First-principles data

harmonic transition-state theory on rev-vdW-DF2 gives I transfer from adsorbed SiClI$_{3}$ to the Si/Ti-terminated C54-TiSi$_{2}$(131) surface (unit cell with a < b < c) to give SiClI$_{2}$* and I* (remark: this method missed its lab check on barriers; it probably has a faster way to split; no saddle, as the path falls straight to the products; a reactant or product has no intact minimum) a log10 of the reverse rate constant in s⁻¹ at 300 °C, per site at unit coverages of 1.7. harmonic transition-state theory on r²SCAN+rVV10//rev-vdW-DF2 predicts that OOH(a) → OH(a) + O(a) on the Ru(0001) facet (remark: the same calculation in rev-vdW-DF2 missed its lab check on barriers; the path may not begin at the reactant's pose; no saddle was found on the path) has a log10 of the reverse rate constant in s⁻¹ at 300 °C, per site at unit coverages of -21.6. harmonic transition-state theory on rev-vdW-DF2 gives MoO$_{2}$Cl* → MoOCl* + O* on Mo(110) precovered with 8.0 O/nm² (slab cell with a surface area of 1.12 nm²) (remark: this method missed its lab check on clean surfaces' barriers; the barrier may be too high, as the path starts above the reactants' lowest state; the saddle has no imaginary mode on a rigid slab; the layer rearranges into a higher form than its reference, and a lower one may exist) a log10 of the reverse rate constant in s⁻¹ at 300 °C, per site at unit coverages of 6.8. harmonic transition-state theory on optB88-vdW//rev-vdW-DF2 predicts that the loss of one I atom from adsorbed SiI$_{3}$ to the Ni/Si-terminated NiSi(111) surface, leaving SiI$_{2}$* and I* (remark: the same calculation in rev-vdW-DF2 missed its lab check on barriers; the surface itself rearranges; a bond is so stretched that an adsorbate may be little more than its pieces) has a log10 of the reverse rate constant in s⁻¹ at 300 °C, per site at unit coverages of 6.2. harmonic transition-state theory on RPBE//rev-vdW-DF2 predicts that the reaction NbH3(cyclo[CCHCHCHCH])(Cp)* → NbH3(Cp)* + cyclo[CCHCHCHCH]* on Si-terminated NbSi2(10-12) (remark: the surface itself rearranges) has a log10 of the reverse rate constant in s⁻¹ at 300 °C, per site at unit coverages of -1.6. harmonic transition-state theory on r²SCAN+rVV10//rev-vdW-DF2 gives *Si$_{2}$H$_{6}$ + *Cl → *SiH$_{3}$SiH$_{2}$ + *HCl on MoSi$_{2}$(10$\bar{1}$1) (hexagonal, Si-terminated) (remark: the same calculation in rev-vdW-DF2 missed its lab check on barriers; a bond is so stretched that an adsorbate may be little more than its pieces) a log10 of the reverse rate constant in s⁻¹ at 300 °C, per site at unit coverages of 0.5. harmonic transition-state theory on RPBE//rev-vdW-DF2 gives the reaction AlI2* + CuCl* → AlClI2* + Cu* on Al-terminated θ-CuAl2(001) (remark: the surface itself rearranges) a log10 of the reverse rate constant in s⁻¹ at 300 °C, per site at unit coverages of 10.8. harmonic transition-state theory on optB88-vdW//rev-vdW-DF2 predicts that AlBrI$_{3}$(ads) → AlI$_{3}$(ads) + Br(ads) on Al-terminated Al$_{3}$Ta(110) (remark: the same calculation in rev-vdW-DF2 missed its lab check on barriers) has a log10 of the reverse rate constant in s⁻¹ at 300 °C, per site at unit coverages of 6.2. harmonic transition-state theory on RPBE//rev-vdW-DF2 gives Al(CH$_{3}$)$_{3}$F(a) → Al(CH$_{3}$)$_{3}$(a) + F(a) on the Rh(111) facet (remark: only an estimate, as no saddle converged) a log10 of the reverse rate constant in s⁻¹ at 300 °C, per site at unit coverages of 11.1. harmonic transition-state theory on r²SCAN+rVV10//rev-vdW-DF2 predicts that the reaction Ti(C2H4)CpCl2* → TiCpCl2* + C2H4* on Al-terminated γ-TiAl(110) (remark: the same calculation in rev-vdW-DF2 missed its lab check on barriers; the energy of spin polarization is rev-vdW-DF2's; the slab's lower magnetic state isn't used) has a log10 of the reverse rate constant in s⁻¹ at 300 °C, per site at unit coverages of 4.0. harmonic transition-state theory on optB88-vdW//rev-vdW-DF2 gives the conversion of adsorbed Al(CH$_{3}$)$_{2}$ and adsorbed CoCl$_{2}$ into adsorbed Al(CH$_{3}$)$_{2}$Cl and adsorbed CoCl on Al/Co-terminated CoAl(110) (remark: the same calculation in rev-vdW-DF2 missed its lab check on barriers; the program warned about an electronic state; the saddle has no imaginary mode on a rigid slab; close to its periodic image, so may depend on the cell's size; a lower path, on which other bonds change too, may exist; the barrier may be too low, as DFT didn't follow the whole path) a log10 of the reverse rate constant in s⁻¹ at 300 °C, per site at unit coverages of 5.7. harmonic transition-state theory on RPBE//rev-vdW-DF2 predicts that scission of surface-bound Ti(NH3)I3 into surface-bound TiI3 and NH3 on the N/Ti termination of TiN(100) (remark: the saddle has no imaginary mode on a rigid slab; a lower minimum than the products' lies just after the saddle) has a log10 of the reverse rate constant in s⁻¹ at 300 °C, per site at unit coverages of 9.1. harmonic transition-state theory on rev-vdW-DF2 gives the elementary step IrCl$_{2}$* + H* → IrCl* + HCl* on Ir(111) (remark: this method missed its lab check on barriers) a log10 of the reverse rate constant in s⁻¹ at 300 °C, per site at unit coverages of 11.6. harmonic transition-state theory on optB88-vdW//rev-vdW-DF2 predicts that Mo(HF)NF$_{2}$* dissociation to MoNF$_{2}$* + HF* on β-Mo$_{2}$N(001) (Mo/N termination) (remark: the same calculation in rev-vdW-DF2 missed its lab check on barriers; a lower minimum than the products' lies just after the saddle) has a log10 of the reverse rate constant in s⁻¹ at 300 °C, per site at unit coverages of 10.9. harmonic transition-state theory on rev-vdW-DF2 predicts that the Langmuir–Hinshelwood step HCl* + O* → OH* + Cl* on Co/Si-terminated CoSi$_{2}$(110) (remark: this method missed its lab check on barriers) has a log10 of the reverse rate constant in s⁻¹ at 300 °C, per site at unit coverages of 10.0. harmonic transition-state theory on optB88-vdW//rev-vdW-DF2 gives SiH$_{2}$CH$_{3}$(a) → SiHCH$_{3}$(a) + H(a) on the W(110) facet (remark: the same calculation in rev-vdW-DF2 missed its lab check on barriers) a log10 of the reverse rate constant in s⁻¹ at 300 °C, per site at unit coverages of 9.3.